Crystal & System & Functional & Remark & C_Q (e²qQ/h) of ⁷¹Ga [MHz] \\
\hline
amorphous InGaZnO4 & Ga atom (bonded to 4 O; 2.85 Å from the defect) at an O vacancy holding one H (charge +1; as H on metal; the missing O was bonded to 2 Ga and 1 Zn; nearest metals Ga at 1.8 Å, Zn at 2.0 Å, Ga at 2.8 Å, Zn at 3.2 Å and In at 3.3 Å) & HSE06 on r2SCAN geometries & such values missed their lab check; a learned potential made the glass & -24.9 \\